Relaxed structures from a DFT study of Si on C's site next to Si on C's site in SiC (P63mc); 4H polytype

They can include metastable forms, forms that only their symmetry keeps from distorting, and reference structures, such as a clean host or a free molecule. Many lattices were held, and may come from another functional. Learned potentials proposed many of the starting structures, and made any amorphous part.

A supercell with the defect (46 C and 50 Si atoms), relaxed in r2SCAN:
96
Lattice="9.2337 5.3311 0 -9.2337 5.3311 0 0 5.3311 10.0772" pbc="T T T"
Si 1.546 2.671 0.011
Si -6.152 5.342 0.007
Si 3.074 5.341 0.007
Si -1.539 7.995 0.002
Si 4.61 8.003 0.01
C -3.183 5.444 1.807
C 0.107 5.446 1.807
Si -1.538 2.682 1.894
C 1.607 2.675 1.904
C -6.155 5.342 1.893
C 3.076 5.342 1.893
C 6.125 5.274 1.892
C -4.628 8.014 1.878
C -1.539 8.001 1.899
C 1.551 8.016 1.878
C 4.549 8.006 1.903
C 0.029 10.607 1.892
Si -1.537 4.79 2.288
Si 4.592 4.421 2.518
Si -4.627 4.455 2.523
Si 1.55 4.456 2.524
Si -6.119 7.112 2.522
Si 3.044 7.113 2.522
Si -3.11 7.159 2.514
Si 0.034 7.161 2.514
Si -1.538 9.774 2.533
Si 1.564 9.753 2.518
Si 0.208 1.659 2.618
Si 5.949 6.989 2.617
Si -1.539 4.429 4.41
C 1.609 4.436 4.415
C -6.156 7.099 4.416
C 3.08 7.099 4.416
C -3.118 7.161 4.412
C 0.043 7.162 4.412
C -4.626 9.752 4.414
C -1.538 9.762 4.427
C 1.549 9.753 4.414
C 4.549 9.766 4.414
C 6.071 7.001 4.485
C 0.085 12.333 4.485
Si 3.112 5.331 5.041
Si -4.648 8.01 5.042
Si -1.539 7.984 5.035
Si 1.571 8.009 5.042
Si 3.045 10.662 5.041
Si -3.287 5.442 5.127
Si 0.209 5.443 5.128
Si 7.694 7.723 5.101
Si -7.676 7.994 5.066
Si 4.599 7.993 5.065
Si -3.103 10.595 5.065
Si 0.026 10.595 5.066
C -4.637 7.992 6.924
C -1.54 7.982 6.924
C 1.559 7.992 6.924
C 4.608 8.005 6.938
C -3.082 10.647 6.937
C 0.002 10.647 6.937
C -6.151 10.665 6.929
C 3.071 10.666 6.928
C 1.546 13.336 6.938
C 0.052 5.344 6.982
C 6.102 10.674 6.981
C -1.54 13.284 6.972
Si -1.54 6.185 7.52
Si -3.105 8.879 7.531
Si 0.025 8.878 7.532
Si -4.623 11.557 7.55
Si 1.543 11.557 7.549
Si 1.565 6.233 7.599
Si -6.156 8.897 7.569
Si 3.076 8.897 7.569
Si 6.149 8.878 7.563
Si -1.541 11.521 7.584
Si 4.588 11.564 7.598
Si 0.004 14.21 7.563
C -1.54 6.163 9.384
C -3.116 8.9 9.399
C 0.037 8.899 9.401
C -4.639 11.572 9.424
C 1.56 11.572 9.424
C 1.547 6.232 9.48
C -6.155 8.901 9.459
C 3.075 8.9 9.459
C 6.154 8.881 9.456
C -1.54 11.54 9.462
C 4.606 11.562 9.48
C 0 14.213 9.456
Si -1.54 7.974 9.822
Si -3.114 10.68 10.025
Si 0.036 10.68 10.026
Si 4.611 8.005 10.07
Si -9.23 10.659 10.074
Si 6.152 10.658 10.074
Si 1.545 13.337 10.07

A supercell with the defect (46 C and 50 Si atoms), relaxed in HSE06:
96
Lattice="9.2337 5.3311 0 -9.2337 5.3311 0 0 5.3311 10.0772" pbc="T T T"
Si 1.546 2.672 0.011
Si -6.152 5.342 0.007
Si 3.074 5.341 0.007
Si -1.539 7.995 0.002
Si 4.611 8.003 0.011
C -3.184 5.445 1.806
C 0.108 5.447 1.807
Si -1.539 2.682 1.892
C 1.607 2.675 1.905
C -6.154 5.342 1.894
C 3.076 5.342 1.894
C 6.125 5.275 1.892
C -4.628 8.015 1.878
C -1.539 8.001 1.899
C 1.551 8.016 1.878
C 4.549 8.006 1.904
C 0.029 10.607 1.892
Si -1.538 4.794 2.285
Si 4.592 4.421 2.518
Si -4.626 4.455 2.524
Si 1.55 4.456 2.524
Si -6.118 7.112 2.522
Si 3.043 7.112 2.522
Si -3.111 7.16 2.514
Si 0.034 7.161 2.514
Si -1.539 9.774 2.533
Si 1.565 9.753 2.518
Si 0.21 1.658 2.619
Si 5.947 6.988 2.619
Si -1.539 4.429 4.411
C 1.609 4.436 4.416
C -6.156 7.099 4.416
C 3.08 7.099 4.416
C -3.118 7.161 4.412
C 0.043 7.162 4.412
C -4.626 9.752 4.414
C -1.538 9.762 4.427
C 1.549 9.753 4.414
C 4.548 9.766 4.414
C 6.071 6.999 4.486
C 0.086 12.331 4.486
Si 3.112 5.331 5.041
Si -4.649 8.01 5.042
Si -1.539 7.983 5.035
Si 1.572 8.009 5.042
Si 3.044 10.661 5.04
Si -3.289 5.443 5.128
Si 0.211 5.443 5.129
Si 7.694 7.719 5.099
Si -7.676 7.994 5.066
Si 4.598 7.993 5.066
Si -3.104 10.593 5.066
Si 0.026 10.594 5.066
C -4.638 7.991 6.923
C -1.54 7.983 6.925
C 1.559 7.992 6.924
C 4.607 8.005 6.939
C -3.082 10.647 6.937
C 0.002 10.647 6.938
C -6.151 10.665 6.929
C 3.072 10.665 6.928
C 1.547 13.336 6.939
C 0.053 5.344 6.983
C 6.101 10.674 6.982
C -1.54 13.284 6.971
Si -1.54 6.185 7.519
Si -3.105 8.879 7.531
Si 0.025 8.878 7.532
Si -4.623 11.557 7.549
Si 1.543 11.557 7.549
Si 1.565 6.234 7.6
Si -6.156 8.897 7.569
Si 3.076 8.897 7.569
Si 6.149 8.878 7.562
Si -1.54 11.521 7.585
Si 4.587 11.564 7.599
Si 0.004 14.21 7.562
C -1.54 6.162 9.382
C -3.116 8.9 9.399
C 0.037 8.899 9.401
C -4.639 11.572 9.424
C 1.56 11.573 9.424
C 1.548 6.232 9.481
C -6.154 8.901 9.459
C 3.075 8.901 9.459
C 6.154 8.881 9.455
C -1.54 11.54 9.463
C 4.606 11.563 9.481
C 0 14.213 9.456
Si -1.54 7.973 9.819
Si -3.114 10.68 10.024
Si 0.036 10.681 10.025
Si 4.611 8.006 10.07
Si -9.23 10.66 10.073
Si 6.152 10.659 10.073
Si 1.545 13.337 10.07

A supercell with the defect (46 C and 50 Si atoms), relaxed in PBEsol:
96
Lattice="9.2337 5.3311 0 -9.2337 5.3311 0 0 5.3311 10.0772" pbc="T T T"
Si 1.545 2.672 0.013
Si -6.152 5.342 0.007
Si 3.074 5.342 0.008
Si -1.539 7.995 0.002
Si 4.611 8.003 0.011
C -3.194 5.45 1.803
C 0.118 5.453 1.804
Si -1.538 2.695 1.909
C 1.607 2.677 1.904
C -6.154 5.344 1.894
C 3.076 5.343 1.894
C 6.128 5.275 1.892
C -4.628 8.018 1.876
C -1.539 8.001 1.899
C 1.552 8.02 1.876
C 4.549 8.008 1.903
C 0.027 10.607 1.892
Si -1.536 4.818 2.274
Si 4.591 4.424 2.518
Si -4.625 4.455 2.523
Si 1.55 4.456 2.524
Si -6.117 7.113 2.523
Si 3.042 7.113 2.522
Si -3.111 7.163 2.515
Si 0.035 7.166 2.516
Si -1.538 9.775 2.534
Si 1.566 9.755 2.519
Si 0.214 1.656 2.622
Si 5.943 6.987 2.621
Si -1.539 4.419 4.4
C 1.61 4.433 4.413
C -6.156 7.097 4.414
C 3.081 7.097 4.414
C -3.116 7.16 4.411
C 0.041 7.161 4.411
C -4.626 9.749 4.413
C -1.538 9.76 4.427
C 1.549 9.75 4.413
C 4.548 9.763 4.411
C 6.067 6.996 4.488
C 0.089 12.329 4.489
Si 3.113 5.33 5.04
Si -4.649 8.007 5.043
Si -1.538 7.981 5.036
Si 1.572 8.006 5.043
Si 3.044 10.661 5.04
Si -3.291 5.442 5.127
Si 0.212 5.443 5.128
Si 7.694 7.708 5.1
Si -7.675 7.995 5.066
Si 4.598 7.994 5.066
Si -3.104 10.588 5.067
Si 0.026 10.589 5.068
C -4.637 7.99 6.924
C -1.54 7.981 6.926
C 1.558 7.99 6.924
C 4.607 8.006 6.939
C -3.082 10.647 6.939
C 0.002 10.646 6.94
C -6.152 10.664 6.927
C 3.072 10.664 6.926
C 1.546 13.337 6.939
C 0.052 5.342 6.983
C 6.102 10.672 6.981
C -1.54 13.285 6.97
Si -1.541 6.183 7.518
Si -3.104 8.877 7.532
Si 0.024 8.876 7.533
Si -4.624 11.558 7.547
Si 1.543 11.557 7.547
Si 1.565 6.233 7.6
Si -6.156 8.897 7.57
Si 3.075 8.897 7.57
Si 6.15 8.878 7.562
Si -1.541 11.52 7.585
Si 4.587 11.563 7.599
Si 0.002 14.21 7.562
C -1.54 6.162 9.384
C -3.116 8.9 9.401
C 0.037 8.898 9.404
C -4.641 11.574 9.421
C 1.562 11.574 9.422
C 1.547 6.232 9.482
C -6.153 8.902 9.459
C 3.074 8.901 9.459
C 6.155 8.882 9.455
C -1.539 11.54 9.465
C 4.607 11.562 9.482
C 0 14.213 9.455
Si -1.54 7.973 9.824
Si -3.116 10.68 10.021
Si 0.038 10.68 10.022
Si 4.611 8.006 10.069
Si -9.231 10.66 10.074
Si 6.152 10.659 10.074
Si 1.546 13.338 10.069

A supercell with the defect (46 C and 50 Si atoms), relaxed in RPBE:
96
Lattice="9.2337 5.3311 0 -9.2337 5.3311 0 0 5.3311 10.0772" pbc="T T T"
Si 1.545 2.672 0.012
Si -6.152 5.342 0.007
Si 3.074 5.342 0.007
Si -1.539 7.995 0.002
Si 4.611 8.003 0.011
C -3.194 5.448 1.803
C 0.118 5.452 1.804
Si -1.538 2.694 1.908
C 1.607 2.677 1.904
C -6.154 5.343 1.894
C 3.076 5.343 1.894
C 6.128 5.275 1.891
C -4.628 8.018 1.877
C -1.539 8.001 1.899
C 1.551 8.019 1.877
C 4.549 8.008 1.902
C 0.026 10.608 1.891
Si -1.537 4.814 2.276
Si 4.592 4.424 2.519
Si -4.625 4.455 2.524
Si 1.55 4.455 2.525
Si -6.118 7.113 2.523
Si 3.042 7.113 2.522
Si -3.11 7.162 2.515
Si 0.034 7.164 2.516
Si -1.538 9.775 2.534
Si 1.565 9.756 2.519
Si 0.212 1.658 2.621
Si 5.945 6.988 2.62
Si -1.539 4.421 4.4
C 1.609 4.433 4.413
C -6.156 7.097 4.415
C 3.08 7.098 4.415
C -3.116 7.16 4.411
C 0.04 7.161 4.411
C -4.626 9.75 4.413
C -1.538 9.761 4.427
C 1.549 9.751 4.414
C 4.549 9.763 4.411
C 6.068 6.998 4.487
C 0.089 12.33 4.488
Si 3.112 5.33 5.041
Si -4.649 8.007 5.043
Si -1.538 7.981 5.036
Si 1.572 8.006 5.043
Si 3.045 10.661 5.04
Si -3.288 5.441 5.127
Si 0.21 5.442 5.128
Si 7.694 7.712 5.098
Si -7.675 7.994 5.066
Si 4.598 7.994 5.065
Si -3.103 10.589 5.067
Si 0.026 10.59 5.068
C -4.637 7.99 6.924
C -1.54 7.981 6.926
C 1.558 7.99 6.924
C 4.607 8.005 6.939
C -3.082 10.647 6.939
C 0.002 10.646 6.94
C -6.151 10.664 6.928
C 3.072 10.664 6.927
C 1.546 13.337 6.939
C 0.051 5.342 6.983
C 6.103 10.672 6.982
C -1.54 13.285 6.97
Si -1.541 6.184 7.519
Si -3.104 8.877 7.532
Si 0.024 8.876 7.533
Si -4.624 11.557 7.547
Si 1.543 11.557 7.548
Si 1.565 6.232 7.6
Si -6.156 8.897 7.57
Si 3.075 8.897 7.57
Si 6.15 8.878 7.562
Si -1.541 11.521 7.584
Si 4.587 11.563 7.599
Si 0.002 14.21 7.562
C -1.54 6.162 9.385
C -3.116 8.899 9.402
C 0.037 8.898 9.404
C -4.641 11.574 9.422
C 1.562 11.574 9.422
C 1.547 6.232 9.482
C -6.154 8.902 9.459
C 3.074 8.901 9.459
C 6.155 8.882 9.455
C -1.539 11.54 9.464
C 4.607 11.562 9.481
C 0 14.213 9.455
Si -1.54 7.974 9.826
Si -3.115 10.68 10.021
Si 0.038 10.68 10.022
Si 4.611 8.006 10.069
Si -9.231 10.66 10.074
Si 6.152 10.659 10.074
Si 1.545 13.338 10.069
